Computed values

PBEsol gives CdZn$_{4}$Se$_{5}$ (space group I$\bar{4}$m2) a volume per atom of 23.4 Å3/atom.